DFT results

DFT-PBEsol run on Ag2PbTiS2Se2 (C2) finished: lowest Γ-point phonon frequency excluding acoustic modes (imaginary reported as negative) = -35.11 cm-1
rVV10 run on InGa2TeSe2 (P3m1) finished: lowest Γ-point phonon frequency excluding acoustic modes (imaginary reported as negative) = 15.55 cm-1
DFT-PBEsol run on α-PbBiVO5, -1% strain applied along the [001] axis finished: lowest Γ-point phonon frequency excluding acoustic modes (imaginary reported as negative) = 44.04 cm-1, direction-averaged optical dielectric constant = 5.361, long-wavelength refractive index n_∞ averaged over polarisation directions = 2.315
DFT-PBEsol run on HgO (P3221) finished: lowest Γ-point phonon frequency excluding acoustic modes (imaginary reported as negative) = 35.61 cm-1, direction-averaged optical dielectric constant = 5.979, Tr(κ_L)/3 at room temperature = 1.094 W/mK, in-plane (⊥ c) lattice thermal conductivity at room temperature = 0.744 W/mK, lattice thermal conductivity κ_L along c at room temperature = 1.793 W/mK, average κ_L at room temperature (isotopically pure) = 1.097 W/mK
DFT-PBEsol run on Pt5Ag3 (Cmmm) finished: lowest Γ-point phonon frequency excluding acoustic modes (imaginary reported as negative) = 80.52 cm-1
DFT-PBEsol run on Ir5RhSi4 (C2/m), under biaxial strain of +1.2% in the (001) plane finished: lowest Γ-point phonon frequency excluding acoustic modes (imaginary reported as negative) = 78.74 cm-1
DFT-r2SCAN run on Ta5Au (Cmmm) finished: lowest Γ-point phonon frequency excluding acoustic modes (imaginary reported as negative) = 80.62 cm-1
DFT-PBEsol run on BaMgBiF (P4/nmm), under biaxial strain of -1% in the (001) plane finished: lowest Γ-point phonon frequency excluding acoustic modes (imaginary reported as negative) = 60.24 cm-1
DFT-PBEsol run on CaRu2BGe2 (P4/mmm) finished: lowest Γ-point phonon frequency excluding acoustic modes (imaginary reported as negative) = 32.22 cm-1, 300 K lattice-scattering resistivity in the basal plane = 44.03 μΩ·cm, phonon-limited electrical resistivity ρ_c at room temperature = 34.37 μΩ·cm, λ_ep = 0.532, electron mean free path at room temperature = 4.957 nm
DFT-PBEsol run on Ta2SiP3 (P-4m2) finished: lowest Γ-point phonon frequency excluding acoustic modes (imaginary reported as negative) = 112.3 cm-1, 300 K lattice-scattering resistivity in the basal plane = 29.07 μΩ·cm, electron mean free path at room temperature = 6.271 nm
PET-OMat-S (machine-learned potential) run on HfGe2 (Fddd) finished: lowest Γ-point phonon frequency excluding acoustic modes (imaginary reported as negative) = 90.24 cm-1
DFT-PBEsol run on InGa2AlSb4 (P-42m) finished: lowest Γ-point phonon frequency excluding acoustic modes (imaginary reported as negative) = 41.78 cm-1, Tr(κ_L)/3 at room temperature = 14.87 W/mK, in-plane (⊥ c) lattice thermal conductivity at room temperature = 14.92 W/mK, lattice thermal conductivity κ_L along c at room temperature = 14.77 W/mK, average κ_L at room temperature (isotopically pure) = 15.01 W/mK
DFT-HSE06 run on Zr3Ga (P63/mmc) finished: lowest Γ-point phonon frequency excluding acoustic modes (imaginary reported as negative) = 104.5 cm-1
EAM (force field) run on Ti3Cu2 (I4/mmm), at 8 GPa finished: lowest Γ-point phonon frequency excluding acoustic modes (imaginary reported as negative) = 155.8 cm-1
MACE-MPA-0+D3(BJ) (machine-learned potential) run on Tl2Ga2S3Te (P3m1), at 2 GPa finished: lowest Γ-point phonon frequency excluding acoustic modes (imaginary reported as negative) = 16.47 cm-1
SevenNet-0 (machine-learned potential) run on Sc2CS (R3m), under biaxial strain of +1% in the (0001) plane finished: lowest Γ-point phonon frequency excluding acoustic modes (imaginary reported as negative) = 173.9 cm-1
PET-OMat-S (machine-learned potential) run on Sc4IrAg3 (P4/mmm) finished: lowest Γ-point phonon frequency excluding acoustic modes (imaginary reported as negative) = 55.88 cm-1
DFT-r2SCAN run on thallium hexafluorophosphate (TlPF6) (R-3m), under biaxial strain of +0.8% in the (0001) plane finished: lowest Γ-point phonon frequency excluding acoustic modes (imaginary reported as negative) = -37.14 cm-1, direction-averaged optical dielectric constant = 2.207, long-wavelength refractive index n_∞ averaged over polarisation directions = 1.486, extraordinary minus ordinary refractive index = 0.032
DFT-PBEsol run on Ga2AlP2As (P-3m1) finished: lowest Γ-point phonon frequency excluding acoustic modes (imaginary reported as negative) = 67.96 cm-1
PET-OMAD-S (machine-learned potential) run on Ge13C (I-4m2) finished: lowest Γ-point phonon frequency excluding acoustic modes (imaginary reported as negative) = 46.08 cm-1
DFT-r2SCAN run on Mn8SeTe7 (P3m1) (remark: not the ground state) finished: lowest Γ-point phonon frequency excluding acoustic modes (imaginary reported as negative) = 16.40 cm-1
DFT-PBEsol run on Ru2CuPtO8 (Immm), -0.5% biaxial strain in the (100) plane finished: lowest Γ-point phonon frequency excluding acoustic modes (imaginary reported as negative) = 56.84 cm-1
DFT-PBEsol run on K2H6GeO6 (R-3) finished: lowest Γ-point phonon frequency excluding acoustic modes (imaginary reported as negative) = 96.24 cm-1, direction-averaged optical dielectric constant = 2.809, long-wavelength refractive index n_∞ averaged over polarisation directions = 1.676, extraordinary minus ordinary refractive index = 0.026
r2SCAN+D3(BJ)-ATM run on Sr5MgO6 (C2/m) finished: lowest Γ-point phonon frequency excluding acoustic modes (imaginary reported as negative) = -74.05 cm-1, direction-averaged optical dielectric constant = 3.535, long-wavelength refractive index n_∞ averaged over polarisation directions = 1.880